Si0.75Ge0.25(001)/SiO2 heterostructure with the Si0.75Ge0.25 epitaxially strained to Si, Ge atom (bonded to 3 Si at 2.39 to 2.46 Å and 1 Ge at 2.49 Å; 0.5 Å into the Si0.75Ge0.25 from the interface) in a stack by HSE06 ΔSCF (remark: atoms' shifts narrowly missed their lab check; one small model of the interface; the alloy is an ordered stand-in) => ΔBE(Ge 2p) vs. the Si0.75Ge0.25 interior mean 0.13 eV